Calculated properties

compound & symmetry & theory & result \\
\hline
ordered Mg$_{0.5}$Cd$_{0.25}$Zn$_{0.25}$Se & Cm, No. 8 & DFT-LDA & formation energy -0.91 eV per atom \\
ZrNiCuSi2 & I-4m2 & GGA-PBEsol & lowest optical phonon at the zone centre (negative if imaginary) 165.3 cm⁻¹ \\